Simulation summary

Crystal, Symmetry, Case, measured, Functional, Calculated bandgap energy [eV]
tetragonal Ga2AlPAs2, #119, under an applied pressure of 2 GPa, -, B3PW91, 2.50
monoclinic HfSiGe2O8, #12, -, -, LAK, 3.50
rhombohedral Pd2In, #160, -, -, DFT-PBEsol, 0.00
orthorhombic Si2CSn, #42, biaxially strained by +1.2% in the (001) plane, -, mBJ, 0.43
zinc-blende CdTe, F-43m, -2% biaxial strain in the (110) plane, unstrained CdTe (F-43m): band gap 1.45 eV (bulk), DFT (r2SCAN), 1.14
tetragonal MgTaAu2, #139, fixed MgTaIr2 cell, -, hybrid DFT (HSE06), 0.00
orthorhombic SrHfO3, #63, fixed SrPtO3 cell, "unstrained SrHfO3 (cubic perovskite, Pm-3m): band gap 6.1 eV", GW (G0W0@HSE06), 4.97
tetragonal ordered Mg0.8Zn0.2O, #87, "+1.5% equibiaxial strain in (100), other strain components zero", -, DFT (r2SCAN), 3.92